{"formula": "a-HfAl₂O₅", "case": "reaction Al-O + H2 → Al-H + H-O of one molecule with one Al-O bond, local geometry of one bond selected for a low transition state: length 1.8 Å, Al–O–Al angles involving it 120° and 131°, 4 O nearest neighbours at the attacked Al, 3 Al at the leaving O", "xc": "PBE0-D3(BJ) on r2SCAN+rVV10 geometries", "remark": "a learned potential made the glass", "calculated band gap at Γ of the host cell before the molecule is added [eV]": 6.58, "calculated supercell band gap at Γ with the unreacted molecule nearby [eV]": 6.70, "calculated electronic gap of the cell at k = 0 in the transition state (TS) [eV]": 6.51, "calculated supercell band gap at Γ in the product state [eV]": 6.16}